First-principles data

Formula; Symmetry; Case; Method; Vacuum work function [eV]
orthorhombic SnCuAg₂(100) surface; #31; 9.2 Å thin film; LDA; 4.83